We ran a collision-limit estimate on ωB97M-V//PBE0-D3(BJ) on the gas-phase reaction In(NMe2)2(OH) → In(NMe2)(OH) + NMe2 (remark: not checked against measurements) and found that its log10 of an upper bound on the high-pressure rate constant in s⁻¹ (200 °C) is -5.7, its log10 of an upper bound on the high-pressure rate constant in s⁻¹ (300 °C) is -1.3 and its log10 of an upper bound on the high-pressure rate constant in s⁻¹ (400 °C) is 1.8.